r2SCAN+rVV10 run on amorphous Al3O3N, one Ne atom, at one cell's lowest site, centred 2.18 Å from the nearest atom of the undisturbed glass, closest contact Ne to Al 2.27 Å (remark: not checked against measurements; a learned potential made the glass) finished: E_sol (vs. free gas, < 0 if bound) = 0.60 eV, zero-point correction to the dissolution energy = 0.04 eV